{"compound": "the aqueous cleavage of the Ga-O bond of Ga(OH)F(H2O)-OGa(OH)2(H2O) (a cluster model of Ga2O3) by HF", "system": "3 further explicit waters, etchant at 1 mol/L, a path on which the metal first binds the new group", "method": "ωB97M-V/SMD//B3LYP-D4", "remark": "this method missed its lab check; the metal has fewer neighbors than in many solids, so may react far more easily than its film; the metal may hold too few waters; ωB97M-V's barriers on metals are below measured ones; forms with a further bridge, which can be much lower, were left out", "gas-phase electronic part of the Gibbs energy barrier at 25 °C [kJ/mol]": 19.4, "continuum solvation part of the Gibbs energy barrier at 25 °C [kJ/mol]": 25.9, "zero-point part of the Gibbs energy barrier at 25 °C [kJ/mol]": -5.4, "thermal enthalpy part of the Gibbs energy barrier at 25 °C [kJ/mol]": -2.4, "entropic (-TΔS) part of the Gibbs energy barrier at 25 °C [kJ/mol]": 3.8}
{"compound": "splitting of the SiHF-Si bond by OH⁻ at a (100)-type edge atom of a water-solvated ten-atom silicon cage with dangling bonds saturated by hydrogen", "system": "3 further explicit waters, etchant at 1 mol/L, associative path", "method": "ωB97M-V/SMD//B3LYP-D4", "remark": "this method missed its lab check; rough, as its top isn't a saddle", "gas-phase electronic part of the Gibbs energy barrier at 25 °C [kJ/mol]": -96.7, "continuum solvation part of the Gibbs energy barrier at 25 °C [kJ/mol]": 65.9, "zero-point part of the Gibbs energy barrier at 25 °C [kJ/mol]": 10.8, "thermal enthalpy part of the Gibbs energy barrier at 25 °C [kJ/mol]": -0.7, "entropic (-TΔS) part of the Gibbs energy barrier at 25 °C [kJ/mol]": 58.2}